Simulation summary

Crystal; Symmetry; Method; E_form [eV atom⁻¹]
Na3Ag3Sb2; R-3m; DFT-PBEsol; -0.24